DFT results

the study of a defect in HSE06 (with r2SCAN's lattice and size correction) run on orthorhombic strontium zinc oxide [Pnma], H in an interstitial position (H_i) finished: donor ionisation energy E_C − E_D calculated with HSE06 = 0.37 eV, defect acceptor charge transition level (CTL) relative to E_V from the HSE06 hybrid functional = 3.46 eV, min(E_T − E_V, E_C − E_T) for the deepest defect level in HSE06 = 0.37 eV, HSE06 formation energy of H_i⁺ at the VBM (H2 gas reference) = -1.53 eV
the study of a defect in HSE06 (with r2SCAN's lattice and size correction) run on chalcopyrite BeSiAs2, H in an interstitial position (H_i) finished: donor ionisation energy E_C − E_D calculated with HSE06 = 0.75 eV, defect acceptor charge transition level (CTL) relative to E_V from the HSE06 hybrid functional = 0.90 eV, min(E_T − E_V, E_C − E_T) for the deepest defect level in HSE06 = 0.75 eV, HSE06 formation energy of H_i⁺ at the VBM (H2 gas reference) = 1.30 eV